Simulation summary

According to r²SCAN, CoNiBe2 [P4/mmm] has a line resistivity at 8 nm linewidth and 300 K (square cross-section, r2SCAN with any spin-orbit coupling correction) of 15.1 μΩ cm, a r2SCAN Drude scattering time τ of electrons at 300 K, including any SOC correction of 31.3 fs, a phonon-limited resistivity at 77 K from the Ziman formula (r2SCAN, including any spin-orbit correction) of 0.40 μΩ cm, an unscreened plasma frequency (r2SCAN, spin-orbit corrected where applicable) of 5.62 eV, a (1/ρ)(dρ/dT) of the phonon-limited resistivity at 300 K in r2SCAN with any SOC correction of 0.435 % per K and a r2SCAN electrical resistivity anisotropy ratio (max/min, including any SOC correction) of 1.36. At the isotropic Eliashberg theory in PBEsol level, ZrNbC₂ [P3̄m1, #164] shows an isotropic Eliashberg Tc of 4.9 K. According to HSE06, Co₄Rh₂O₉ [P3̄c1, #165] (temperature: 300) has a largest principal value of the lattice thermal conductivity tensor at 300 K (HSE06, phonon BTE) of 61.62 W/(m·K), an isotropic average of κl at 300 K in the absence of isotopic disorder (HSE06 Boltzmann transport calculation) of 61.62 W/(m·K), a relative contribution of four-phonon processes to the scattering of heat-carrying modes at 300 K, from the Boltzmann transport equation with HSE06 of 1.0 %, a Λ at κ_cum/κL = 0.5 (HSE06 phonon BTE, 300 K) of 197.8 nm, a κL along a at 300 K (HSE06, BTE) of 61.62 W/(m·K) and a κ_lat along the b axis at 300 K from the phonon Boltzmann equation in HSE06 of 61.62 W/(m·K). At the Boltzmann equation in PET-MAD, on a structure that the potential relaxed and DFT didn't level, CaHgO₂ [R3̄m, #166] (temperature: 300) shows an average phonon thermal conductivity at 300 K from Boltzmann transport with an ML potential of 13.33 W/(m·K), a maximum directional lattice thermal conductivity κ_lat at T = 300 K (BTE with MLIP force constants) of 16.41 W/(m·K), a smallest principal value of the MLIP-based BTE lattice thermal conductivity tensor at 300 K of 11.79 W/(m·K), a lattice thermal conductivity anisotropy ratio κ_max/κ_min at 300 K (BTE, machine-learned potential) of 1.39, an average isotopically pure lattice thermal conductivity at 300 K (BTE, machine-learning potential) of 13.54 W/(m·K) and a MLIP-BTE average phonon linewidth normalized by frequency at 300 K of 2.25 %. According to HSE06, Ag₉Si₂O₈(NO₃) [P1, #1] has a calculated band gap of 1.5 eV. At the r²SCAN level, FeCoPt [I4mm] shows a net magnetic moment μ of 1.8 μB per atom. According to HSE06+D3, WMoTe₂Se₂ [P6̄m2, #187] has a mean atomic volume of 21 Å3/atom. According to r2SCAN+rVV10, Cd₄SbPI₂ [Pc, #7] has a compression modulus of 30 GPa. According to r2SCAN+rVV10, SrPb₃Se₄ [Pm3̄m, #221] has a mean atomic volume of 29 Å3/atom. At the r2SCAN0 level, Na₂HfF₆ [P3̄m1, #164] shows an E_form of -3.6 eV per atom. At the r2SCAN+U level, Cr₂O₃ [Immm, #71] (temperature: 300, grain: 20) shows a four-phonon scattering fraction for heat-carrying modes at 300 K from the Boltzmann transport equation with r2SCAN+U of 3.4 % and a thermal-conductivity-weighted median phonon mean free path Λ50 at 300 K (Boltzmann transport, r2SCAN with Hubbard U) of 110.6 nm. At the r2SCAN+rVV10 level, KNaSb2Se4 [P1] (remark: without LO-TO splitting) shows a top zone-centre optical mode of 246 cm^-1. According to r2SCAN+rVV10, In₄GaN₅ [P2₁, #4] has a mean atomic volume of 15 Å3/atom. At the Boltzmann equation in PET-MAD, on a structure that the potential relaxed and DFT didn't level, Ga3Al5O12 [P1] (temperature: 300) shows a relative weight of the Wigner coherence term in κ_lat at 300 K (BTE with an ML interatomic potential) of 2.86 %, a Γ_4ph/Γ_total of heat-carrying modes (300 K, BTE, ML potential) of 2.9 %, a phonon MFP at 50% of cumulative κL at 300 K from the Boltzmann transport equation with an MLIP of 80.7 nm, a lattice thermal conductivity κa at 300 K (Boltzmann transport, ML potential) of 15.83 W/(m·K), a bb component of the lattice thermal conductivity tensor at 300 K (BTE with MLIP force constants) of 21.08 W/(m·K) and a κph ∥ c (300 K, BTE, ML potential) of 17.15 W/(m·K). According to strained cells' levels (r2SCAN, without spin-orbit coupling), Ge₃SiTe₆ [P1, #1] has a CBM deformation potential E_def of 0.9 eV. At the PBEsol level, YNi₂CuBe₂ [Cmmm, #65] shows a lowest Drude plasma frequency in any crystal direction of 3.74 eV, an ωp (maximum over directions) of 7.36 eV, an ωp (E ∥ a) of 3.74 eV, a b-axis plasma frequency of 3.80 eV, a ħω_p,c of 7.36 eV and an rms group velocity of electrons at the Fermi energy of 5.27 10⁵ m/s. At the HSE06 level, AcZnAsO [P4/nmm, #129] shows a calculated band gap of 1.1 eV. According to Boltzmann equation in PET-MAD, on a structure that the potential relaxed and DFT didn't, Sc₂NiCuSnSb [Pmm2, #25] (temperature: 300) has a relative weight of the Wigner coherence term in κ_lat at 300 K (BTE with an ML interatomic potential) of 1.05 %, a Γ_4ph/Γ_total of heat-carrying modes (300 K, BTE, ML potential) of 5.8 %, a phonon MFP at 50% of cumulative κL at 300 K from the Boltzmann transport equation with an MLIP of 43.6 nm, a lattice thermal conductivity κa at 300 K (Boltzmann transport, ML potential) of 8.07 W/(m·K), a bb component of the lattice thermal conductivity tensor at 300 K (BTE with MLIP force constants) of 7.59 W/(m·K) and a κph ∥ c (300 K, BTE, ML potential) of 7.33 W/(m·K). According to r2SCAN+rVV10, Na2CaSi4 [R-3m] has a modulus of rigidity of 19 GPa and a Young's modulus of elasticity of 47 GPa. According to r²SCAN, Y₄ZrRuRhN [I4mm, #107] (remark: the magnetic order is undecided) has a maximum atomic magnetic moment μ_max of 0.34 Bohr magnetons, a saturation magnetization of 0.00 T, a magnitude of the spin polarisation of the Fermi-level density of states of 0.00 % and a ferromagnetic stabilization energy relative to the lowest competing magnetic order of -1 meV per magnetic atom. According to r2SCAN+U, LiBaAlV₂Si₃O₁₂ [P2₁, #4] (temperature: 300) (remark: without scattering by spins) has a maximum directional κL at 300 K from the r2SCAN+U phonon Boltzmann transport equation of 4.41 W/(m·K), a directionally averaged isotopically pure lattice thermal conductivity κ_lat at 300 K from the Boltzmann transport equation with r²SCAN+U of 3.17 W/(m·K), a BTE-calculated LTC along the a axis at 300 K using r2SCAN+U of 4.41 W/(m·K), a b-axis lattice thermal conductivity κl at T = 300 K from Boltzmann transport theory at the r²SCAN+U level of 4.20 W/(m·K) and a κL along c at 300 K (r2SCAN+U, phonon BTE) of 0.95 W/(m·K). According to r2SCANh, CaTi₂O₅ [Pmmn, #59] has a static εr of 11. According to r2SCAN+U, K₁₅NaNi₈O₁₆ [P4/mmm, #123] has a modulus of rigidity of 17 GPa and a Young's modulus of elasticity of 43 GPa. At the Meep, on r2SCAN with the gap of HSE06 level, SrHg₃Ti₄O₁₂ [Im3̄, #204] shows a flat-lens zone efficiency at λ = 532 nm of 69 %. At the r²SCAN level, Sc₄TiO₈ [Amm2, #38] shows a crystal density of 3.56 g/cc, an energy relative to the most stable decomposition products of 21 meV/atom and a cohesive energy (E_coh) of 7.05 eV per atom. According to HSE06, Ba₄GaAl₅WO₁₆ [I4̄m2, #119] has a calculated minimum direct energy gap of 5.54 eV and a calculated Eg (with SOC) of 5.55 eV. According to Boltzmann equation in PET-OMat, on a structure that the potential relaxed and DFT didn't, CdMnO₂ [I4̄2d, #122] (temperature: 300, grain: 50) has an average phonon thermal conductivity at 300 K from Boltzmann transport with an ML potential of 12.17 W/(m·K), a maximum directional lattice thermal conductivity κ_lat at T = 300 K (BTE with MLIP force constants) of 12.27 W/(m·K), a smallest principal value of the MLIP-based BTE lattice thermal conductivity tensor at 300 K of 11.98 W/(m·K), a lattice thermal conductivity anisotropy ratio κ_max/κ_min at 300 K (BTE, machine-learned potential) of 1.02, an average isotopically pure lattice thermal conductivity at 300 K (BTE, machine-learning potential) of 12.49 W/(m·K) and a MLIP-BTE average phonon linewidth normalized by frequency at 300 K of 0.97 %. At the r2SCAN+rVV10 level, Ac₃GeSe₂ [Immm, #71] shows a calculated band gap of 0.0 eV. According to r2SCAN+rVV10, Be₂PH [Pm, #6] has a crystal density of 1.89 g/cc, an energy relative to the most stable decomposition products of 11 meV/atom and a cohesive energy (E_coh) of 3.65 eV per atom. At the r2SCAN+rVV10 level, a (121)-oriented surface of MgGa₂SiAs₄ [I4̄, #82] shows an E_surf of 0.9 J/m². At the r2SCAN+rVV10 level, K₂Se₃ [Aea2, #41] shows a net magnetic moment μ of 0.0 μB per atom. According to r2SCAN+rVV10, a (011)-oriented surface of Ag₂HgO₂ [P2₁/c, #14] has an E_surf of 0.7 J/m².